Relaxed structures from a DFT study of these cases:
- C on O's site with added H near the interface of amorphous Al2O3 on amorphous InGaZnO4
- C on O's site near the interface of amorphous Al2O3 on amorphous InGaZnO4

They can include metastable forms and reference structures, such as a clean host or a free molecule. Learned potentials proposed many of the starting structures, and made any amorphous part.

A periodic cell (Al52CGa20HIn20O157Zn20, charge -3), relaxed in r2SCAN:
271
Lattice="11 0 0 0 11 0 0 0 25.6374" pbc="T T T"
O 7.6 9.5 0.176
O 0.31 9.93 0.212
Ga 8.312 3.768 0.311
In 2.578 3.948 0.495
Zn 7.015 0.273 0.72
Zn 3.593 0.54 0.692
O 5.727 7.198 0.654
In 9.429 9.097 1.046
Ga 5.702 5.301 1.074
O 8.979 5.345 1.079
In 3.586 7.522 1.081
O 1.399 7.731 1.119
O 5.841 3.222 1.155
In 10.965 6.152 1.196
O 3.848 5.396 1.273
O 3.09 2.203 1.634
O 9.092 2.67 1.589
O 3.352 9.804 1.572
O 0.409 0.965 1.73
Zn 10.995 2.89 1.66
Zn 1.474 9.649 1.85
O 0.96 4.465 2.158
O 5.806 0.299 2.311
O 8.774 10.639 2.398
O 9.642 7.552 2.521
Ga 5.783 2.125 2.573
O 6.39 5.524 2.847
Zn 8.445 5.823 2.965
Ga 10.354 0.299 3.08
O 4.276 7.679 3.083
Ga 2.821 2.023 3.435
Zn 8.856 2.87 3.508
O 0.382 9.723 3.482
In 4.257 9.862 3.493
O 1.036 6.703 3.672
O 7.156 2.093 3.804
O 4.573 2.677 3.89
Zn 4.969 4.698 3.983
Ga 1.306 4.856 3.979
Ga 10.723 7.971 3.981
O 2.882 0.346 4.122
In 7.369 10.928 4.124
O 9.392 4.551 4.221
O 1.571 2.982 4.327
Zn 2.863 7.097 4.289
In 6.035 7.308 4.285
O 6.035 9.373 4.408
O 10.079 1.464 4.468
O 3.174 5.16 4.569
O 7.937 6.854 4.978
Zn 1.587 10.186 5.04
O 2.94 8.825 5.121
O 8.766 10.049 5.439
Ga 5.671 2.424 5.519
O 6.153 4.224 5.521
Zn 0.116 2.941 5.675
O 10.65 8.114 5.78
O 6.5 0.862 5.908
O 0.829 4.911 5.898
In 8.323 4.942 5.963
O 4.998 6.805 6.076
In 2.766 4.095 6.45
In 9.758 0.537 6.48
O 4.106 2.366 6.62
In 8.64 8.223 6.578
O 0.825 10.751 6.737
Zn 0.263 6.524 6.776
O 9.682 2.65 7.01
In 3.841 8.27 6.952
Zn 2.688 0.928 7.118
O 1.471 2.55 7.196
Zn 5.662 5.38 7.29
O 4.096 10.382 7.325
O 9.383 6.282 7.398
O 1.714 7.661 7.631
In 6.307 10.796 7.655
O 7.404 4.388 7.772
O 6.989 8.788 7.758
Ga 0.781 9.281 7.893
O 8.389 0.399 8.108
O 4.005 4.529 8.114
In 8.046 2.526 8.521
Ga 4.383 2.671 8.588
O 10.078 9.025 8.617
O 6.034 1.833 8.666
In 0.175 3.062 8.805
Zn 8.473 5.494 9.017
O 3.276 1.149 9.125
O 5.919 6.129 9.143
O 4.145 8.294 9.066
Ga 3.833 10.19 9.242
O 1.904 9.745 9.369
O 10.9 1.107 9.504
Zn 2.195 7.619 9.622
In 6.286 8.133 9.649
O 9.367 3.798 9.677
O 5.663 10.338 9.81
O 1.633 3.903 10.014
In 9.32 10.888 9.959
Zn 1.585 0.512 10.107
Ga 4.59 5.286 10.091
Ga 9.948 7.876 10.133
O 8.28 7.045 10.222
O 4.485 3.405 10.394
O 0.45 6.912 10.422
Zn 6.104 1.181 10.575
O 8.044 1.471 10.569
O 3.137 6.358 10.746
Ga 2.817 2.998 11.167
O 9.758 9.347 11.299
In 1.181 5.324 11.639
O 2.155 1.381 11.694
In 9.114 2.82 11.757
O 5.426 5.868 11.805
O 3.386 9.291 11.823
Zn 7.51 6.227 11.931
Ga 4.212 7.409 11.976
O 5.886 8.389 12.008
O 5.239 1.091 12.252
O 10.886 3.702 12.265
Zn 5.05 10.214 12.421
O 8.071 4.512 12.468
O 2.789 4.178 12.569
O 10.149 1.049 12.741
Ga 0.948 1.23 13.05
Zn 4.585 4.59 13.07
Ga 9.781 8.903 13.088
O 8.328 7.684 13.199
Ga 2.303 9.058 13.325
O 0.532 8.252 13.448
O 3.255 7.314 13.526
O 7.807 2.108 13.644
Ga 5.89 2.021 13.684
O 0.587 5.589 13.728
Ga 6.713 8.314 13.806
O 1.561 10.72 13.902
Al 0.003 3.974 14.034
Al 7.706 4.011 14.133
O 6.35 10.075 14.081
O 0.984 2.518 14.346
C 5.685 3.763 14.394
O 9.508 9.94 14.562
In 9.287 1.063 14.724
Al 0.58 6.991 14.708
H 3.068 3.335 14.752
O 9.43 3.704 14.88
O 7.539 5.567 15.134
O 3.136 9.215 15.119
O 5.72 7.493 15.226
Al 3.651 7.479 15.35
O 5.333 1.256 15.385
Al 5.723 5.379 15.521
O 3.992 5.731 15.553
Al 1.966 10.425 15.639
O 3.055 3.376 15.729
O 10.15 7.261 15.686
Al 6.274 10.832 15.663
O 1.897 6.863 15.824
Al 9.798 9.012 16.049
Al 1.273 2.479 16.123
Al 2.39 5.134 16.118
O 7.894 0.331 16.23
Al 4.868 2.838 16.195
O 0.68 4.257 16.154
Al 8.563 6.545 16.209
O 2.215 1.014 16.267
O 8.132 8.351 16.34
O 0.46 9.692 16.375
O 10.523 1.874 16.53
Al 9.793 3.584 16.71
O 5.561 9.708 16.804
Al 6.465 8.136 16.948
O 5.695 4.235 17.023
O 8.05 2.891 17.262
O 9.034 5.168 17.276
O 4 7.696 17.35
O 6.92 6.429 17.465
Al 7.292 4.48 17.66
O 2.744 10.216 17.682
Al 7.924 1.214 17.757
O 4.365 2.016 17.784
Al 4.201 9.35 17.848
O 2.52 5.211 17.882
Al 2.75 1.131 18.043
O 1.577 2.581 18.054
Al 0.992 9.611 18.077
Al 2.76 6.888 18.337
O 10.363 3.516 18.543
O 6.512 0.568 18.614
O 1.415 7.989 18.593
O 10.202 9.106 18.58
Al 10.912 1.789 18.658
Al 1.16 4.311 18.651
O 6.757 8.538 18.745
O 9.319 0.86 18.783
O 0.837 0.196 18.867
O 0.16 5.773 18.941
Al 9.492 5.069 19.243
Al 7.283 6.87 19.216
Al 10.743 7.47 19.308
Al 5.163 1.598 19.365
O 7.553 4.766 19.406
O 9.008 6.877 19.439
O 4.566 9.395 19.637
Al 9.505 10.334 19.655
O 3.417 0.96 19.785
Al 6.404 10.021 19.767
O 3.489 6.757 19.949
O 1.913 4.25 20.35
O 6.015 2.842 20.423
O 5.987 6.429 20.367
O 0.482 1.934 20.464
O 8.011 10.206 20.508
Al 0.975 0.214 20.731
Al 4.865 7.803 20.734
O 5.594 0.408 20.841
Al 6.205 4.657 20.768
O 2.127 9.827 20.869
Al 3.808 10.579 20.898
O 9.835 4.708 20.969
O 0.169 7.516 21.032
Al 2.983 5.49 21.056
O 10.451 10.388 21.106
Al 1.332 3.02 21.486
O 6.211 8.815 21.473
O 4.412 4.593 21.629
Al 6.608 1.689 21.788
Al 0.103 5.803 21.83
Al 1.72 8.207 21.786
O 3.632 8.23 22.016
Al 7.611 9.64 22.13
O 8.282 2.355 22.232
O 1.867 6.286 22.168
O 7.219 4.876 22.303
Al 8.895 4.208 22.39
O 2.737 2.453 22.473
O 1.017 0.493 22.551
O 0.502 3.996 22.663
O 3.908 10.961 22.733
Al 4.171 3.389 22.905
Al 10.627 10.258 22.89
O 7.004 0.124 22.994
O 9.076 9.089 22.988
O 5.642 2.429 23.108
O 9.814 5.962 23.089
Al 2.502 0.863 23.306
O 0.802 8.886 23.277
O 5.045 6.433 23.614
Al 4.166 7.901 23.638
Al 6.601 5.763 23.714
Al 5.376 10.832 23.739
Al 9.294 7.477 23.766
Al 8.713 1.735 23.858
O 10.007 0.546 24.18
O 9.333 3.554 24.182
O 7.596 7.174 24.187
O 5.373 9.126 24.243
Al 0.116 3.953 24.343
O 4.068 3.481 24.668
O 2.845 8.045 24.757
O 2.184 0.56 24.967
Al 5.724 2.644 25.014
Al 1.063 8.403 25.014
O 6.713 4.609 25.088
O 5.213 0.822 25.206
O 7.519 1.965 25.166
O 1 5.174 25.217
O 10.288 7.681 25.217
Al 6.576 8.234 25.201
O 0.597 2.588 25.342
Al 0.473 0.758 25.506

A periodic cell (Al52CGa20HIn20O157Zn20, charge -2, net moment 1 μB), relaxed in r2SCAN:
271
Lattice="11 0 0 0 11 0 0 0 25.6374" pbc="T T T"
O 7.598 9.493 0.181
O 0.307 9.923 0.205
Ga 8.305 3.77 0.313
In 2.572 3.95 0.494
O 5.71 7.184 0.632
Zn 7.041 0.274 0.749
Zn 3.592 0.543 0.708
In 9.429 9.097 1.041
Ga 5.695 5.296 1.07
O 8.967 5.35 1.074
In 3.579 7.52 1.086
O 1.396 7.728 1.122
O 5.846 3.229 1.158
In 10.956 6.151 1.194
O 3.841 5.392 1.284
O 3.091 2.211 1.64
O 9.093 2.675 1.588
O 3.344 9.806 1.582
O 0.402 0.966 1.725
Zn 10.996 2.893 1.656
Zn 1.465 9.65 1.847
O 0.951 4.474 2.155
O 5.803 0.306 2.327
O 8.752 10.656 2.376
O 9.634 7.559 2.519
Ga 5.769 2.135 2.575
O 6.384 5.54 2.841
Zn 8.434 5.834 2.955
Ga 10.334 0.309 3.066
O 4.27 7.687 3.085
Ga 2.813 2.037 3.439
Zn 8.845 2.89 3.501
O 0.363 9.735 3.474
In 4.239 9.872 3.503
O 1.026 6.716 3.676
O 7.146 2.115 3.803
O 4.564 2.695 3.891
Zn 4.954 4.716 3.967
Ga 1.297 4.871 3.976
Ga 10.712 7.983 3.978
O 2.873 0.365 4.138
In 7.344 10.943 4.114
O 9.387 4.568 4.216
O 1.56 2.999 4.32
Zn 2.852 7.111 4.291
In 6.025 7.323 4.279
O 6.014 9.387 4.427
O 10.068 1.479 4.452
O 3.165 5.176 4.568
O 7.928 6.875 4.966
Zn 1.564 10.204 5.034
O 2.92 8.842 5.117
O 8.751 10.062 5.412
Ga 5.671 2.453 5.511
O 6.145 4.256 5.509
Zn 0.108 2.956 5.66
O 10.64 8.137 5.778
O 6.5 0.892 5.906
O 0.821 4.927 5.899
In 8.314 4.966 5.951
O 4.988 6.831 6.072
In 9.737 0.553 6.447
In 2.757 4.119 6.447
O 4.108 2.398 6.62
In 8.624 8.243 6.559
O 0.8 10.774 6.731
Zn 0.252 6.543 6.767
In 3.834 8.296 6.943
O 9.686 2.661 7.003
Zn 2.688 0.954 7.098
O 1.47 2.558 7.177
Zn 5.657 5.402 7.273
O 4.082 10.414 7.313
O 9.369 6.309 7.39
O 1.705 7.686 7.624
In 6.294 10.826 7.646
O 6.983 8.824 7.748
O 7.398 4.406 7.759
Ga 0.768 9.303 7.88
O 8.381 0.428 8.091
O 4 4.562 8.112
In 8.041 2.547 8.503
Ga 4.376 2.701 8.58
O 10.067 9.055 8.62
O 6.029 1.864 8.664
In 0.169 3.069 8.774
Zn 8.46 5.518 9.002
O 3.26 1.185 9.127
O 5.921 6.158 9.126
O 4.138 8.329 9.062
Ga 3.817 10.229 9.223
O 1.893 9.775 9.359
O 10.873 1.163 9.598
Zn 2.19 7.649 9.602
In 6.285 8.164 9.63
O 9.361 3.815 9.66
O 5.638 10.377 9.813
In 9.306 10.881 9.924
O 1.63 3.925 9.972
Zn 1.57 0.529 10.12
Ga 4.582 5.316 10.062
Ga 9.934 7.901 10.129
O 8.273 7.063 10.22
O 4.475 3.438 10.391
O 0.443 6.943 10.407
Zn 6.094 1.216 10.561
O 8.039 1.466 10.583
O 3.133 6.39 10.734
Ga 2.799 3.012 11.13
O 9.775 9.368 11.308
In 1.162 5.353 11.582
O 2.171 1.395 11.71
In 9.162 2.812 11.696
O 5.424 5.926 11.784
O 3.367 9.323 11.84
Zn 7.496 6.228 11.912
Ga 4.21 7.478 11.935
O 5.88 8.459 11.994
O 10.93 3.682 12.211
O 5.261 1.148 12.265
O 8.158 4.531 12.443
Zn 5.033 10.274 12.387
O 2.71 4.193 12.538
O 10.176 1.104 12.819
Ga 0.986 1.253 13.085
Zn 4.394 4.78 13.065
Ga 9.79 8.894 13.085
O 8.317 7.701 13.191
Ga 2.3 9.068 13.342
O 3.293 7.3 13.513
O 0.547 8.25 13.464
Ga 5.943 2.118 13.64
O 7.837 2.167 13.747
O 0.6 5.578 13.725
Ga 6.71 8.377 13.763
O 1.571 10.737 13.942
Al 0.05 3.953 13.951
C 5.801 3.981 14.051
Al 7.866 4.056 14.118
O 6.318 10.131 14.084
O 1.086 2.573 14.375
O 9.503 9.915 14.573
Al 0.609 6.972 14.709
In 9.297 1.03 14.761
H 3.082 3.216 14.788
O 9.536 3.76 14.885
O 7.618 5.574 15.117
O 3.134 9.198 15.123
O 5.754 7.491 15.188
Al 3.666 7.467 15.338
O 5.385 1.41 15.384
Al 5.801 5.458 15.44
O 4.045 5.707 15.521
O 10.191 7.249 15.7
Al 1.977 10.414 15.675
Al 6.255 10.886 15.66
O 3.156 3.349 15.752
O 1.937 6.825 15.814
Al 2.45 5.117 16.143
Al 9.817 8.994 16.057
O 7.877 0.315 16.248
Al 1.27 2.446 16.173
Al 8.616 6.534 16.216
O 2.251 1.002 16.316
O 0.774 4.232 16.332
Al 4.752 2.704 16.433
O 8.163 8.313 16.381
O 0.465 9.688 16.4
O 10.526 1.853 16.483
Al 9.812 3.556 16.721
O 5.76 4.109 16.785
O 5.556 9.72 16.777
Al 6.471 8.128 16.925
O 8.071 2.851 17.251
O 9.027 5.136 17.269
O 4.028 7.677 17.336
O 6.85 6.367 17.417
Al 7.292 4.436 17.607
O 2.75 10.165 17.697
Al 7.922 1.183 17.786
O 4.305 1.948 17.936
O 2.61 5.193 17.905
Al 4.227 9.326 17.857
O 1.564 2.535 18.105
Al 0.997 9.572 18.105
Al 2.656 1.036 18.165
Al 2.796 6.878 18.351
O 6.499 0.543 18.639
O 10.338 3.474 18.55
Al 1.161 4.307 18.569
O 1.42 7.941 18.58
O 10.223 9.086 18.609
Al 10.907 1.779 18.741
O 6.736 8.494 18.722
O 9.336 0.819 18.788
O 0.888 0.191 18.872
O 0.144 5.742 18.891
Al 9.481 5.034 19.231
Al 7.253 6.812 19.182
Al 10.736 7.426 19.295
O 7.507 4.721 19.36
O 8.985 6.838 19.387
Al 5.141 1.51 19.483
O 4.569 9.354 19.645
Al 9.5 10.297 19.68
Al 6.4 9.964 19.789
O 3.372 0.876 19.893
O 3.494 6.747 19.971
O 1.886 4.243 20.325
O 5.981 6.385 20.357
O 0.468 1.899 20.507
O 6.011 2.792 20.457
O 8.007 10.168 20.516
Al 0.995 0.182 20.763
Al 6.192 4.616 20.775
Al 4.876 7.758 20.756
O 5.596 0.346 20.881
O 2.087 9.752 20.859
O 9.812 4.692 20.96
Al 2.973 5.459 21.046
O 0.15 7.466 21.018
Al 3.783 10.458 20.969
O 10.453 10.378 21.118
Al 1.333 3.02 21.481
O 6.228 8.77 21.465
O 4.4 4.556 21.613
Al 6.618 1.65 21.827
Al 0.096 5.773 21.831
Al 1.698 8.165 21.789
O 3.645 8.271 22.013
Al 7.608 9.614 22.149
O 8.284 2.334 22.246
O 1.873 6.275 22.163
O 7.21 4.854 22.297
Al 8.888 4.195 22.394
O 2.722 2.448 22.485
O 1.039 0.441 22.57
O 0.495 3.997 22.653
O 3.9 10.939 22.77
Al 4.167 3.372 22.912
Al 10.627 10.235 22.905
O 7.001 0.099 23.009
O 9.077 9.073 22.997
O 5.633 2.403 23.124
O 9.806 5.942 23.089
Al 2.506 0.863 23.328
O 0.785 8.842 23.276
O 5.038 6.428 23.556
Al 4.166 7.901 23.639
Al 6.592 5.757 23.703
Al 9.294 7.458 23.771
Al 5.375 10.826 23.77
Al 8.728 1.735 23.877
O 10.015 0.539 24.184
O 9.334 3.549 24.184
O 7.59 7.164 24.181
O 5.378 9.114 24.245
Al 0.115 3.956 24.341
O 4.067 3.478 24.673
O 2.845 8.036 24.757
O 2.186 0.565 24.987
Al 5.725 2.639 25.023
Al 1.062 8.387 25.017
O 6.704 4.604 25.078
O 5.217 0.819 25.231
O 7.522 1.96 25.174
O 0.999 5.178 25.211
O 10.282 7.668 25.224
Al 6.58 8.226 25.204
O 0.598 2.59 25.337
Al 0.472 0.757 25.508

A periodic cell (Al52CGa20HIn20O157Zn20, net moment 1 μB), relaxed in r2SCAN:
271
Lattice="11 0 0 0 11 0 0 0 25.6374" pbc="T T T"
O 7.586 9.483 0.221
O 0.291 9.919 0.247
Ga 8.312 3.755 0.321
In 2.582 3.948 0.5
Zn 6.964 0.254 0.697
Zn 3.57 0.54 0.692
O 5.721 7.191 0.675
Ga 5.703 5.3 1.079
O 8.977 5.332 1.103
In 3.586 7.512 1.086
O 1.399 7.721 1.141
In 9.42 9.09 1.056
O 5.855 3.225 1.181
In 10.957 6.145 1.178
O 3.849 5.384 1.322
O 3.092 2.203 1.648
O 9.096 2.664 1.612
O 3.351 9.812 1.601
Zn 0 2.893 1.652
O 0.415 0.969 1.75
Zn 1.475 9.643 1.852
O 0.938 4.475 2.184
O 5.826 0.29 2.354
O 9.646 7.545 2.539
O 8.792 10.608 2.454
Ga 5.797 2.12 2.584
O 6.393 5.547 2.869
Zn 8.448 5.816 2.962
Ga 10.366 0.302 3.091
O 4.287 7.69 3.094
Ga 2.834 2.024 3.442
Zn 8.857 2.876 3.512
O 0.396 9.727 3.498
In 4.267 9.872 3.502
O 1.05 6.712 3.718
O 7.162 2.097 3.832
O 4.587 2.68 3.9
Zn 4.968 4.696 3.964
Ga 1.325 4.867 3.984
Ga 10.735 7.979 3.979
In 7.372 10.926 4.131
O 2.904 0.36 4.163
O 9.362 4.552 4.256
Zn 2.877 7.106 4.293
In 6.034 7.319 4.28
O 1.606 2.995 4.353
O 6.031 9.382 4.449
O 10.094 1.462 4.491
O 3.188 5.169 4.579
O 7.922 6.883 5.001
Zn 1.596 10.191 5.039
O 2.946 8.832 5.129
Ga 5.695 2.431 5.516
O 6.152 4.242 5.527
O 8.757 10.064 5.474
Zn 0.12 2.937 5.665
O 10.638 8.122 5.778
O 6.548 0.888 5.936
O 0.836 4.904 5.911
In 8.291 4.977 5.965
O 5.004 6.821 6.076
In 2.774 4.063 6.418
In 9.754 0.543 6.494
O 4.131 2.36 6.617
In 8.649 8.237 6.592
Zn 0.266 6.531 6.747
O 0.807 10.749 6.723
In 3.857 8.284 6.944
O 9.709 2.631 7.027
Zn 2.722 0.93 7.102
O 1.486 2.525 7.18
Zn 5.644 5.377 7.288
O 4.11 10.39 7.304
O 9.384 6.292 7.391
O 1.715 7.678 7.608
In 6.326 10.811 7.66
O 7.42 4.395 7.772
O 7.002 8.8 7.765
Ga 0.78 9.291 7.883
O 8.406 0.409 8.135
O 3.988 4.531 8.079
In 8.059 2.539 8.529
Ga 4.384 2.692 8.589
O 10.075 9.039 8.592
O 6.047 1.869 8.674
In 0.195 3.042 8.783
Zn 8.493 5.498 9.017
O 3.297 1.146 9.111
O 5.903 6.134 9.126
O 4.155 8.314 9.052
Ga 3.846 10.206 9.219
O 1.912 9.751 9.345
O 10.934 1.092 9.487
Zn 2.183 7.616 9.588
In 6.283 8.136 9.64
O 9.401 3.802 9.663
O 5.684 10.36 9.772
O 1.611 3.929 9.99
In 9.344 10.922 9.985
Zn 1.621 0.51 10.115
Ga 4.585 5.312 10.109
Ga 9.926 7.899 10.108
O 8.265 7.062 10.193
O 4.449 3.441 10.385
O 0.417 6.917 10.363
Zn 6.11 1.198 10.561
O 8.058 1.491 10.577
O 3.127 6.393 10.726
Ga 2.788 3.045 11.171
O 9.741 9.361 11.278
In 1.087 5.337 11.604
O 2.167 1.408 11.685
In 9.162 2.819 11.755
O 5.417 5.941 11.793
O 3.377 9.342 11.813
Zn 7.49 6.256 11.929
Ga 4.207 7.497 11.914
O 5.891 8.469 11.947
O 5.256 1.153 12.238
O 10.942 3.634 12.295
O 8.159 4.56 12.417
Zn 5.017 10.282 12.428
O 2.69 4.234 12.561
O 10.148 1.019 12.736
Ga 0.951 1.235 13.039
Zn 4.346 4.862 13.149
Ga 9.786 8.93 13.081
O 8.313 7.732 13.161
Ga 2.298 9.079 13.321
O 0.536 8.275 13.421
O 3.294 7.314 13.486
Ga 5.931 2.14 13.613
O 7.834 2.174 13.669
O 0.495 5.63 13.662
Ga 6.709 8.383 13.757
O 1.573 10.736 13.907
C 5.804 4.001 14.028
Al 0.096 3.975 14.08
Al 7.856 4.084 14.095
O 6.294 10.133 14.065
O 1.067 2.492 14.349
O 9.491 9.935 14.572
In 9.286 1.053 14.731
Al 0.583 7 14.678
H 3.081 3.187 14.769
O 9.489 3.713 14.882
O 7.622 5.608 15.085
O 3.138 9.212 15.096
O 5.747 7.501 15.169
Al 3.655 7.481 15.325
O 5.38 1.424 15.352
Al 5.808 5.483 15.437
O 4.037 5.714 15.48
Al 1.976 10.426 15.649
Al 6.237 10.896 15.646
O 3.16 3.347 15.727
O 10.184 7.275 15.692
O 1.928 6.835 15.757
O 0.763 4.247 16.05
Al 1.269 2.444 16.141
Al 2.43 5.122 16.093
Al 9.812 9.016 16.066
O 7.86 0.343 16.222
Al 8.613 6.55 16.206
O 2.252 1.006 16.307
Al 4.749 2.712 16.416
O 8.153 8.331 16.37
O 0.469 9.701 16.377
O 10.52 1.862 16.495
Al 9.752 3.538 16.717
O 5.758 4.123 16.758
O 5.546 9.725 16.765
Al 6.469 8.143 16.921
O 8.049 2.858 17.27
O 9.015 5.143 17.253
O 4.004 7.675 17.317
O 6.835 6.376 17.4
Al 7.274 4.45 17.61
O 2.751 10.172 17.688
Al 7.906 1.181 17.78
O 4.308 1.964 17.922
O 2.536 5.194 17.859
Al 4.219 9.324 17.851
Al 2.655 1.052 18.145
O 1.559 2.581 18.056
Al 0.999 9.586 18.083
Al 2.771 6.873 18.337
O 10.351 3.501 18.52
O 6.487 0.544 18.636
O 1.407 7.952 18.567
O 10.216 9.104 18.583
Al 10.898 1.786 18.695
Al 1.174 4.304 18.668
O 6.717 8.499 18.718
O 0.891 0.211 18.847
O 9.326 0.827 18.775
O 0.152 5.746 18.931
Al 9.475 5.051 19.224
Al 7.243 6.818 19.178
Al 10.731 7.446 19.292
O 7.497 4.744 19.359
O 8.981 6.853 19.361
Al 5.137 1.53 19.476
O 4.555 9.363 19.644
Al 9.489 10.306 19.667
Al 6.388 9.973 19.787
O 3.364 0.904 19.88
O 3.483 6.733 19.952
O 1.915 4.229 20.357
O 5.976 6.399 20.367
O 0.472 1.92 20.47
O 6.004 2.809 20.464
O 7.999 10.169 20.511
Al 0.987 0.199 20.741
Al 4.86 7.77 20.744
Al 6.189 4.633 20.788
O 5.586 0.363 20.881
O 2.088 9.772 20.869
O 9.796 4.708 20.956
O 0.133 7.493 21.022
Al 3.779 10.492 20.952
Al 2.975 5.475 21.071
O 10.449 10.388 21.102
Al 1.325 3.003 21.5
O 6.206 8.787 21.473
O 4.404 4.579 21.649
Al 6.613 1.665 21.827
Al 0.075 5.791 21.822
Al 1.687 8.178 21.79
O 3.627 8.232 22.018
Al 7.601 9.618 22.143
O 1.844 6.276 22.165
O 8.283 2.342 22.259
O 7.21 4.858 22.314
Al 8.891 4.196 22.4
O 2.719 2.454 22.512
O 1.016 0.476 22.554
O 0.461 3.98 22.654
O 3.887 10.935 22.767
Al 4.166 3.377 22.927
Al 10.619 10.247 22.889
O 7.001 0.105 23.015
O 9.071 9.081 22.999
O 5.63 2.403 23.139
O 9.805 5.945 23.101
Al 2.49 0.855 23.324
O 0.783 8.865 23.289
O 5.04 6.434 23.634
Al 4.16 7.903 23.646
Al 6.597 5.757 23.72
Al 9.292 7.466 23.773
Al 5.367 10.827 23.755
Al 8.718 1.726 23.883
O 10.012 0.535 24.201
O 9.328 3.545 24.215
O 7.595 7.165 24.204
Al 0.113 3.943 24.345
O 5.372 9.121 24.261
O 4.074 3.479 24.695
O 2.842 8.047 24.776
O 2.165 0.537 24.983
Al 5.727 2.644 25.032
Al 1.058 8.398 25.025
O 6.71 4.607 25.108
O 5.212 0.811 25.239
O 7.517 1.954 25.191
O 1.006 5.16 25.225
O 10.279 7.669 25.239
Al 6.57 8.22 25.211
O 0.602 2.583 25.355
Al 0.458 0.75 25.516
